Crystal; Symmetry; Case; Theory; Remark; ²⁹Si HFC Axx (principal value of smallest magnitude) [MHz]; ²⁹Si principal hyperfine coupling constant (intermediate in magnitude) [MHz]; Largest-magnitude principal value of the ²⁹Si hyperfine tensor [MHz]
4H-silicon carbide; P6_3mc; substitutional vanadium impurity at the Si site, 4H polytype, charge 0, spin 1/2, on the quasi-cubic site of Si, about Cs symmetry, nucleus: Si with 4 C at 1.87 to 1.89 Å, 3.09 Å from the atom with the most spin, mean of 2 alike, the higher in isotropic coupling's size of 2 such; HSE06 hybrid DFT; the isotropic part lacks core polarization; -20.7; -21.2; -25.3